DFT results

α-Ga2O3 (space group R-3c), Fe on Ga's site, charge +2, 3 unpaired electrons, no free-carrier scattering, 1e20 defects/cm³, averaged over directions by r2SCAN + T-matrix and Boltzmann transport (remark: this method missed its lab check on dopants that give free carriers; leaves out scattering by the defect's spin or reorientation) → phonon thermal conductivity at 300 K with the defect's mass mismatch but unchanged force constants 16.3 W/(m K)
3C-SiC (space group F-43m), I on C's site, charge +1, no free-carrier scattering, 1e20 defects/cm³ by r2SCAN + T-matrix and Boltzmann transport (remark: this method missed its lab check on dopants that give free carriers; the defect's scattering is probably a little low; may not be converged in the phonon mesh) → lattice thermal conductivity at 300 K with a boundary scattering length of 20 nm 29.2 W/(m K), lattice thermal conductivity at 300 K with a boundary scattering length of 100 nm 63.1 W/(m K), lattice thermal conductivity at 300 K with a boundary scattering length of 1000 nm 98.3 W/(m K)
GaInZnO4 (space group R3m, no. 160), Zn-site Co, ordered structure, neutral defect, 3 unpaired electrons, defect concentration 1 × 10²⁰ cm⁻³, directionally averaged by HSE06 (partly with r2SCAN force constants) + T-matrix and Boltzmann transport (remark: the same calculation in r2SCAN missed its lab check; leaves out scattering by the defect's spin or reorientation; the real, disordered material conducts heat much less well) → phonon thermal conductivity at 300 K with the defect's mass mismatch but unchanged force constants 24.6 W/(m K), LTC at 300 K with the defect modelled solely by changes in interatomic force constants 24.5 W/(m K)
alpha-Al2O3 (space group R-3c, no. 167), O-site S, 1E20 defects/cm3 of charge +4, S shifted off its lattice site (interstitial-like, adjacent vacancy), phonon scattering by carriers not included by PBEsol (partly with r2SCAN force constants) + T-matrix and Boltzmann transport (remark: the same calculation in r2SCAN missed its lab check on dopants that give free carriers; the defect's scattering is probably a little low) → 300 K lattice thermal conductivity k_⊥c 22.6 W/(m K), c-axis lattice thermal conductivity κ_L at 300 K 22.4 W/(m K)
InAs, In-site vanadium, charge state 0, 2 unpaired spins by HSE06 (partly with r2SCAN force constants) + T-matrix and Boltzmann transport (remark: the same calculation in r2SCAN missed its lab check; leaves out scattering by the defect's spin or reorientation) → lattice thermal conductivity (LTC) with 1 × 10^17 defects/cm^3 at T = 300 K 27.2 W/(m K), 300 K lattice thermal conductivity at a defect density of 1E18 cm-3 27.1 W/(m K), κ_L at 300 K with 1 × 10¹⁹ defects/cm³ 26.1 W/(m K), lattice thermal conductivity κ_L (300 K, 1e20 defects/cm³) 20.2 W/(m K), κ_lat(300 K) at a defect concentration of 1×10²¹ cm⁻³ 9.65 W/(m K)